| formula | space group | functional | average DOS within approximately ±0.2 eV of the Fermi level [states/eV per atom] |
|---|---|---|---|
| WTiGe2Si2 | P4mm | LDA | 0.332 |